Computed values

When Be2NbSi2Y in P-3m1, trigonal (at a (0001) biaxial strain of +2%, indices referred to the ordered structure's axes) is calculated with r²SCAN, the D(E) averaged from about 0.4 eV below to about 0.4 eV above EF is 0.243 states/eV per atom.

When Ge_P (next to 1 B) in AlBP2 in C2/m, monoclinic (doped with 25% germanium) is calculated with GGA-PBEsol (remark: doubtful), the D(E) averaged from about 0.4 eV below to about 0.4 eV above EF is 0.123 states/eV per atom.

When Al_Ni^{0} in AlCuNi in P3m1, trigonal (supercell size: 27 atoms) is calculated with optB88-vdW (remark: doubtful: the average over energy may be far from the value at the Fermi level itself, and can even change the other way), the D(E) averaged from about 0.4 eV below to about 0.4 eV above EF is 0.517 states/eV per atom.

We ran DFT-LDA on a neutral Co-on-Pd antisite (site 1 of 2) in RuCoPd2Si8 in P2/m (24-atom cell) and found that its D(E) averaged from about 0.4 eV below to about 0.4 eV above EF is 0.326 states/eV per atom.

We ran GGA-PBEsol on Vac_Ni^{0} (site 2 of 2) in CoNi3Si8 in Cmmm, orthorhombic (supercell size: 24 atoms) and found that its D(E) averaged from about 0.4 eV below to about 0.4 eV above EF is 0.253 states/eV per atom.

When As_S (site 4 of 4) in Mo3S8Ta in P-6m2, hexagonal (1 of 24 replaced) is calculated with PBE+D3(BJ), the D(E) averaged from about 0.4 eV below to about 0.4 eV above EF is 0.267 states/eV per atom.

When Nb_Mo in MoReS2Te2 in Imm2, orthorhombic (1 of 4 replaced) is calculated with r2SCAN+D3(BJ)-ATM, the D(E) averaged from about 0.4 eV below to about 0.4 eV above EF is 0.434 states/eV per atom.

When C3Ge2Si5 in Cm, monoclinic is calculated with GGA-PBEsol (remark: doubtful: it relaxed to a cell whose proportions differ from the given one's by over 8%), the D(E) averaged from about 0.4 eV below to about 0.4 eV above EF is 0.178 states/eV per atom.

We ran GGA-PBE on tr6-CaSi2 and found that its D(E) averaged from about 0.4 eV below to about 0.4 eV above EF is 0.185 states/eV per atom.

When Si8TaTi2Zr in Pmm2, orthorhombic is calculated with DFT-LDA, the D(E) averaged from about 0.4 eV below to about 0.4 eV above EF is 0.370 states/eV per atom.

We ran GGA-PBE on CrMoN4W2 in P-3m1, trigonal (remark: doubtful) and found that its D(E) averaged from about 0.4 eV below to about 0.4 eV above EF is 0.482 states/eV per atom.

When Al2GaIn in Pm, monoclinic is calculated with r²SCAN, the D(E) averaged from about 0.4 eV below to about 0.4 eV above EF is 0.374 states/eV per atom.

We ran GGA-PBE on V substituting for W in δ-WN in P-6m2 (1 in 18) and found that its D(E) averaged from about 0.4 eV below to about 0.4 eV above EF is 0.530 states/eV per atom.

When Zr substituting for Y in rock-salt YP in Fm-3m (25% Zr) is calculated with r²SCAN, the D(E) averaged from about 0.4 eV below to about 0.4 eV above EF is 0.194 states/eV per atom.

When Au5Sn in R32 is calculated with GGA-PBEsol (remark: doubtful: the k-mesh, or the interpolation on it, may be too coarse), the D(E) averaged from about 0.4 eV below to about 0.4 eV above EF is 0.259 states/eV per atom.

When C8Hf2Nb3Ta3 in Cm, monoclinic is calculated with rev-vdW-DF2, the D(E) averaged from about 0.4 eV below to about 0.4 eV above EF is 0.315 states/eV per atom.

We ran GGA-PBE on P_C in CHfN2Zr2 in P-3m1, trigonal (1 of 4 replaced) and found that its D(E) averaged from about 0.4 eV below to about 0.4 eV above EF is 0.300 states/eV per atom.

We ran GGA-PBE on Au_Ag (next to 9 Ag and 3 In) in Ag3In in P-6m2, hexagonal (doped with 3.7% gold) (remark: doubtful) and found that its D(E) averaged from about 0.4 eV below to about 0.4 eV above EF is 0.252 states/eV per atom.

When TaC in P63mc is calculated with GGA-PBEsol, the D(E) averaged from about 0.4 eV below to about 0.4 eV above EF is 0.354 states/eV per atom.

We ran PBE+D3(BJ) on Vac_S^{0} (site 3 of 3) in MoS3TaTe in P3m1, trigonal (supercell size: 24 atoms) and found that its D(E) averaged from about 0.4 eV below to about 0.4 eV above EF is 0.588 states/eV per atom.

When a neutral vanadium antisite on the Ti site in O4TiV in Cmmm, orthorhombic (supercell size: 24 atoms) is calculated with GGA-PBEsol (remark: doubtful: the average over energy may be far from the value at the Fermi level itself, and can even change the other way), the D(E) averaged from about 0.4 eV below to about 0.4 eV above EF is 0.458 states/eV per atom and the spin polarization near the Fermi level is 83.77 %.

When Vac_N^{0} in cubic NZr (supercell size: 32 atoms) is calculated with WC, the D(E) averaged from about 0.4 eV below to about 0.4 eV above EF is 0.343 states/eV per atom.

We ran r2SCAN+rVV10 on Se4SnTa in P-3m1, trigonal and found that its D(E) averaged from about 0.4 eV below to about 0.4 eV above EF is 0.307 states/eV per atom.

When Ge_C in C2HfZr in R-3m, rhombohedral (1 of 32 replaced) is calculated with GGA-PBE (remark: doubtful: the k-mesh, or the interpolation on it, may be too coarse), the D(E) averaged from about 0.4 eV below to about 0.4 eV above EF is 0.116 states/eV per atom.